Calculated properties

Task: estimate the ωB97M-V/C-PCM//B3LYP-D4 result for the aqueous oxidation of the Si-Si bond of Si(SiH3)F2-SiH3 (a cluster model of silicon) by HO2⁻ (4 further explicit waters, etchant at 1 mol/L, multistep oxidation) (remark: this method missed its lab check; a deeper minimum may come first, from which it would be higher).
Answer: Gibbs energy barrier at 25 °C (largest rise from the reactants or any minimum reached first) 35.2 kJ/mol and log10 of the Eyring rate per bond in s⁻¹ (25 °C, 1 mol/L of etchant) 6.6

Q: What does optB88-vdW//rev-vdW-DF2 give for the transfer of one hydrogen atom from CH3OH* to the surface, leaving CH3O*, on Rh(111) initially covered with 1.9 EtCp groups/nm² (1.57 nm² cell) (remark: the same calculation in rev-vdW-DF2 missed its lab check on clean surfaces' barriers; it binds differently on the clean surface; the clean surface's cell may differ in width)?
A: The energy of the transition state less that on the clean surface, both relative to the gas is -0.05 eV.

Task: estimate the r2SCAN+rVV10 result for La/Nb co-substituted Pca2₁ ZrO2 (La on 6.25% of cation sites, Nb on 6.25% of cation sites) ((001) film at -2% biaxial strain, one quasi-random Zr28La2Nb2O64 cell, uniform polarization reversal through the tetragonal structure) (remark: this method missed its lab check; real films switch at far lower fields).
Answer: intrinsic coercive field from the path's steepest slope (forward) 7.6 MV/cm and intrinsic coercive field from the path's steepest slope (backward) 7.9 MV/cm

Task: estimate the r2SCAN ΔSCF result for an O atom (neighbours Ga at 1.81 Å (which has 4 O), Ga at 1.85 Å (4 O), Ga at 2.17 Å (4 O); 2.59 Å from the defect) at an O vacancy with one H 2.6 Å away (charge -1; as H on metal; the missing O was bonded to 3 Ga; the metals nearest to the vacant site are Ga at 1.4 Å, Ga at 1.6 Å, Ga at 2.2 Å, Ga at 3.4 Å and Zn at 3.4 Å) in amorphous Ga-Zn-O with Ga:Zn = 2:1 (remark: not checked against measurements; a learned potential made the glass; metals trap two of the electrons; without the cell's charged background, about 0.2 eV higher per unit of positive charge).
Answer: core-level O 1s binding-energy shift (relative to its element's mean in the defect-free film) -0.20 eV

Q: What does HSE06 ΔSCF on r2SCAN geometries give for an In atom (with a share of the trapped electrons; neighbours O at 2.14, 2.15, 2.18 and 2.32 Å; nearest metal Ga at 2.68 Å; 4.67 Å from the defect) at an O vacancy holding one H (charge -1; as H on metal; the missing O was bonded to 3 Ga; nearest metals Ga at 2.0 Å, Ga at 2.0 Å, Ga at 2.6 Å, In at 3.2 Å and Ga at 3.3 Å) in amorphous In-Ga-O with In:Ga = 1:2 (remark: not checked against measurements; a learned potential made the glass; metals trap two of the electrons, and in HSE06 such forms are almost never as stable as charge +1; without the cell's charged background, about 0.2 eV higher per unit of positive charge)?
A: The core-level In 3d binding-energy shift (relative to its element's mean in the defect-free film) is -0.74 eV.

Task: estimate the ωB97M-V//r2SCAN+rVV10 result for the ligand transfer F* + AlCl(CH3)2 → Cl* + AlF(CH3)2, which hands Cl to a top Pb atom (originally bonded to 7 F) on PbF2(111) in the β phase (1.35 nm² cell) (remark: not checked against measurements).
Answer: adsorption energy before reaction (negative if bound) -2.32 eV

Task: estimate the r2SCAN+rVV10 result for the reaction Si-F + H2S → Si-SH + HF of one molecule with one Si-F bond in fluorinated silicate glass (SiOF) containing 7 at.% F (Si36F8O68 cell) (at one 1.58 Å bond picked as typical, with the attacked Si bonded to F at 1.58, O at 1.60, O at 1.60 and O at 1.62 Å, and the leaving F to 1 Si, in the product) (remark: the glass is a bond-switching model).
Answer: Bader charge of the attacked Si 3.13 e and Bader charge of the molecule's S -0.65 e

Task: estimate the HSE06 result for a N–B defect pair (NO–BMg) in MgO (charge +1, spin 1/2, about Cs symmetry, nucleus: O with 6 Mg at 2.08 to 2.18 Å, 2.93 Å from the atom with the most spin, mean of 2 alike) (remark: this charge is never the stable one).
Answer: isotropic ¹⁷O hyperfine coupling a -7.91 MHz, axial ¹⁷O hyperfine coupling b (A∥ = a + 2b) -7.85 MHz, quadrupole coupling eQVzz/h of ¹⁷O -0.85 MHz, field-gradient asymmetry η 0.53, net spin on the atom (in its Voronoi cell) 0.044 electrons and net s spin on the atom (in its PAW sphere) 0.001 electrons